First-principles data

| compound | space group | case | theory | remark | result | observed |
|---|---|---|---|---|---|---|
| Pb2CdSSe2 | Imm2 | - | r²SCAN | - | volume 26.3 Å^3/atom | - |
| Mg2AuCu | P4/mmm | on the lattice of Mg2AuAg | r²SCAN | - | mean density of states in a window of roughly ±0.2 eV centred on E_F 0.289 states/eV per atom; ⟨v_F⟩ 11.57 10⁵ m/s; direction-averaged ω_p 8.137 eV; intraband plasma energy for polarisation parallel to the basal plane 8.173 eV; ħω_p,c 8.066 eV; bulk resistivity × MFP, directional mean 9.474 10⁻¹⁶ Ω m² | - |
| AgAlSe2 (silver aluminum selenide) | P3m1 | +1.5% uniaxial strain along [1-100], other dimensions held | PBE0 | - | lowest ω_opt(Γ) (< 0 if imaginary) 33.82 cm^-1 | - |
| MgHfPtZn | F-43m | - | SevenNet-l3i5 (machine-learned potential) | - | volume 17.3 Å^3/atom | - |
| ordered Cd0.5Zn0.5Se0.25Te0.75 | P-4m2 | - | LDA | - | volume 28.3 Å^3/atom | - |
| YSc3S4 | Pm-3m | - | GGA-PBEsol | - | mean density of states in a window of roughly ±0.4 eV centred on E_F 0.505 states/eV per atom; maximum zone-centre phonon frequency ω_max of the modelled cell 372.8 cm^-1; formation energy referenced to the Fm-3m phases of ScS and YS 34.92 meV atom⁻¹ | - |
| BiNbO4 | Cmc21 | - | TASK | doubtful | electron band mass 1.01 m_0 | - |
| LuGaF6 | R-3 | - | DD-RSH-CAM | - | theoretical lowest direct bandgap 13.70 eV | - |
| Mg2GeO4 | Fd-3m | +2.4% uniaxial strain along [001] | HSE | - | theoretical energy gap 5.11 eV | Mg2GeO4 (spinel, Fd-3m): optical gap 5.1 eV (film, spectroscopic ellipsometry) |
| Ba2SrCaCd | P4/mmm | - | PET-OMat-S (machine-learned potential) | without LO-TO splitting | top zone-centre optical mode 180 cm^-1 | - |
| CaYIrRh3 | R3m | +3.6% shear strain between [0001] and [1-100] | HSE | - | theoretical energy gap 0.00 eV | - |
| Fe2Al | I4/mcm | - | r²SCAN+rVV10 | - | volume 12.9 Å^3/atom | - |